1. trigonal CrTiTaO6 in #163: r2SCAN+U modulus of the titanium nuclear quadrupole coupling e²Qq/h 9.76 MHz, maximum titanium nuclear quadrupole resonance (NQR) frequency 2.09 MHz, principal EFG component Vzz at the Ta site 16.1 ×10²¹ V/m², quadrupole asymmetry parameter for tantalum 0.00, modulus of the tantalum nuclear quadrupole coupling e²Qq/h 1238 MHz, maximum tantalum nuclear quadrupole resonance (NQR) frequency 265 MHz
2. Sc2Rh5AuB2 in P4/mbm: r2SCAN modulus of the boron nuclear quadrupole coupling e²Qq/h 0.552 MHz, maximum boron nuclear quadrupole resonance (NQR) frequency 0.300 MHz
3. triclinic C13H14BrNO3S in #2: r2SCAN+rVV10 modulus of the sulfur nuclear quadrupole coupling e²Qq/h 1.87 MHz, maximum sulfur nuclear quadrupole resonance (NQR) frequency 0.984 MHz, principal EFG component Vzz at the Br site 73.6 ×10²¹ V/m², quadrupole asymmetry parameter for bromine 0.11, modulus of the bromine nuclear quadrupole coupling e²Qq/h 549 MHz, maximum bromine nuclear quadrupole resonance (NQR) frequency 275 MHz
4. tetragonal TiNbNiAu in #99: r2SCAN modulus of the niobium nuclear quadrupole coupling e²Qq/h 44.9 MHz, maximum niobium nuclear quadrupole resonance (NQR) frequency 7.48 MHz, principal EFG component Vzz at the Ni site -3.91 ×10²¹ V/m², quadrupole asymmetry parameter for nickel 0.00, modulus of the nickel nuclear quadrupole coupling e²Qq/h 15.3 MHz, maximum nickel nuclear quadrupole resonance (NQR) frequency 7.65 MHz
5. monoclinic Mo2Ni8Pd in #12: r2SCAN modulus of the palladium nuclear quadrupole coupling e²Qq/h 28.8 MHz, maximum palladium nuclear quadrupole resonance (NQR) frequency 7.70 MHz
6. orthorhombic Y2NiRuAl in #44: r2SCAN modulus of the aluminum nuclear quadrupole coupling e²Qq/h 13.0 MHz, maximum aluminum nuclear quadrupole resonance (NQR) frequency 3.71 MHz
7. CrSb2 in C2/c: r2SCAN modulus of the antimony nuclear quadrupole coupling e²Qq/h 374 MHz, maximum antimony nuclear quadrupole resonance (NQR) frequency 101 MHz
8. hexagonal CaAl2Si2 in #194: r2SCAN modulus of the aluminum nuclear quadrupole coupling e²Qq/h 0.720 MHz, maximum aluminum nuclear quadrupole resonance (NQR) frequency 0.216 MHz, principal EFG component Vzz at the Si site 0.60 ×10²¹ V/m², quadrupole asymmetry parameter for silicon 0.00